Calculated properties

At the HSE06 level, Na₂AuPO₄ (space group I4̄2m, #121) shows a theoretical band gap of 1.98 eV.
According to GAM, HfTiTa2Ge2 (space group I4mm) has a density of states within about 0.4 eV of the Fermi level of 0.515 states/eV per atom.